Pm-3n W(110) on F-43m BN(110) | r2SCAN+rVV10 with HSE06 band edges (remark: this method failed a lab check: a barrier's change between two metals on one substrate) | electron Schottky barrier 3.03 eV | hole Schottky barrier 2.76 eV
cubic ZrIr3(100) on tetragonal Ca4P2O(001) | r2SCAN+rVV10 with HSE06 band edges (remark: this method failed a lab check: a barrier's change between two metals on one substrate) | electron Schottky barrier 0.25 eV | hole Schottky barrier 1.78 eV
hexagonal TaSi2(0001) on rhombohedral TeO3(0001) | r2SCAN+rVV10 with HSE06 band edges (remark: this method failed a lab check: a barrier's change between two metals on one substrate) | electron Schottky barrier -0.30 eV | hole Schottky barrier 3.44 eV
HfAl3 on GaN(0001) | r2SCAN with HSE06 band edges (remark: this method failed its lab check) | electron Schottky barrier 0.32 eV | hole Schottky barrier 2.83 eV
CaSi contact to GaAs(110) | r2SCAN with HSE06 band edges (remark: this method failed a lab check: a barrier's change between two contacts on one III–V crystal; this method failed a lab check: a barrier's change between two nitrides or other such compounds on Si or Ge) | electron Schottky barrier 0.09 eV | hole Schottky barrier 1.14 eV
cubic SrHg(110) on cubic In2O3(110) | r2SCAN+rVV10 with HSE06 band edges (remark: this method failed a lab check: a barrier's change between two metals on one substrate) | electron Schottky barrier -0.38 eV | hole Schottky barrier 2.98 eV
Mg contact to H-terminated diamond(110) | r2SCAN with HSE06 band edges (remark: this method failed its lab check) | electron Schottky barrier 4.90 eV | hole Schottky barrier 0.40 eV
PdGe contact to AlGaSb2(001) | r2SCAN with HSE06 band edges (remark: this method failed a lab check: a barrier's change between two contacts on one III–V crystal; this method failed a lab check: a barrier's change between two nitrides or other such compounds on Si or Ge) | electron Schottky barrier 0.51 eV | hole Schottky barrier 0.34 eV